{"formula": "V5MoAl2", "sg": "I4/mmm", "xc": "DFT (r2SCAN)", "L* value": 81, "CIELAB a* (+ red, − green)": 5, "b*": 3, "CIELAB chroma C*": 5}
{"formula": "Zr2Ni2In", "sg": "P42/mnm", "xc": "DFT (r2SCAN)", "L* value": 79, "CIELAB a* (+ red, − green)": 0.00, "b*": 3, "CIELAB chroma C*": 3}
{"formula": "Ba4Mg6F19", "sg": "I23", "xc": "DFT (r2SCAN)", "L* value": 16, "CIELAB a* (+ red, − green)": 6, "b*": 12, "CIELAB chroma C*": 14}
{"formula": "Ti5Zn4Ga", "sg": "P4/mmm", "xc": "DFT (r2SCAN)", "L* value": 76, "CIELAB a* (+ red, − green)": 1, "b*": 1, "CIELAB chroma C*": 2}